tetragonal V-Ni-Zn compound VNi3Zn2 [P4/mmm] / r2SCAN meta-GGA / DOS at the Fermi level 0.58 per eV per atom
tetragonal Ti-Ru-Pt-Al compound TiRuPtAl [I-4m2] / r2SCAN meta-GGA / bulk modulus 223 GPa
monoclinic Mg-Ni-In compound MgNiIn3 [P21/m] / r2SCAN meta-GGA / shear modulus G 23.1 GPa / Young's modulus (Y) 61.9 GPa / Poisson's ratio 0.34 / density ρ 6.82 g/cm³ / bulk modulus B 63.8 GPa / universal elastic anisotropy index 0.95
Zr10MnBi5 [I422] / r2SCAN meta-GGA / electric field gradient V_zz at Mn 5.14 ×10²¹ V/m² / EFG asymmetry parameter η at the Mn site 0.00 / Mn quadrupolar coupling magnitude 41.0 MHz / highest Mn NQR frequency 12.3 MHz